compound & case & method & remark & electronic adsorption energy ΔE$_{ads}$, exothermic negative [eV] \\
\hline
SiMe2(NMe2)2 adsorbed on fluorinated rutile SnO2(110), with 4.7 terminal F and 4.7 bridging F per nm² & coverage 0.78 per nm², intact & rev-vdW-DF2//r2SCAN+rVV10 & not checked against measurements; the gap nearly closes, so it's sensitive to the cell and method; depends on the slab's thickness & -1.88 \\